Calculated properties

When RbGdF4 (P4/mmm) is calculated with DFT-r2SCAN, the occupied Rb p-band center is -7.11 eV and the energy of the F p band bottom relative to the Rb p band top is 3.88 eV.